DFT results

formula  space group  case  theory  volume per atom [Å3/atom]
I6 Ir1 Li1 Rb2  #164  at a pressure of 4 GPa  OFR2  31
In3Al2P3As2  Imm2  -  r2SCAN+rVV10  24
C3 Nb3 Ta1 Ti2  #156  -  r2SCAN meta-GGA  14
Co1 Mn3  #47  -  SevenNet-0 (machine-learned potential)  11